wurtzite gallium mononitride (P6_3mc), substitutional Pt on the Ga site, N↑ − N↓ equivalent to 2 μB at q = +1 and 3 μB at q = 0 | HISS (remark: from an extrapolated curve; such barriers missed their lab check, and real ones can be far lower) | classical capture barrier from the configuration-coordinate curves (hole capture at charge 0): 0.16 eV